Computed values

r2SCAN+rVV10 gives alpha-aluminium trifluoride a maximum zone-center phonon frequency without the nonanalytic correction of 699 cm^-1, a position of the strongest Raman peak between 120 and 400 cm⁻¹ of 219 cm^-1, a Raman efficiency of the most intense line between 120 and 400 cm⁻¹ of 13.6 10⁻⁹ per cm and steradian, a total Raman scattering efficiency in the 120–400 cm⁻¹ range (excluding LO modes) of 14.5 10⁻⁹ per cm and steradian and an area of the dominant Raman band in the 120–400 cm⁻¹ window normalised to the whole-spectrum area of 93 %.
r2SCAN predicts that Rb3KPd2O4 (C2) has a maximum zone-center phonon frequency without the nonanalytic correction of 512 cm^-1, a ν (strongest IR line) of 442 cm^-1, a strongest IR peak intensity normalized to the sum of all IR intensities of 64 %, an IR intensity of the strongest mode of 2518 km/mol per formula unit and a total integrated infrared absorption intensity per unit volume of 22.63 km/mol per Å³.